Task: estimate the DFT (PBE) result for BeMgRh [Pnma, orthorhombic].
Answer: formation energy per atom -0.40 eV atom⁻¹